1. GeSi7Sn4 [#1], Bi atom occupying a Sn lattice site (Bi_{Sn}) (site 2 of 4), 1 out of 12: GAM density of states within about 0.4 eV of the Fermi energy 0.148 states/eV per atom
2. SnS (tin monosulfide) [#38], Al atom occupying a Sn lattice site (Al_{Sn}) (4-fold site), 16.7% Al doping: HSE06 (remark: doubtful: the cells may differ in a second way, such as a distortion that only some of them made, so their differences needn't come from the stated change) density of states within about 0.4 eV of the Fermi energy 0.183 states/eV per atom